* K₂Li₂PaSe₄ (space group C2/m, No. 12): r2SCAN+rVV10 formation energy from the elements -1.6 eV atom⁻¹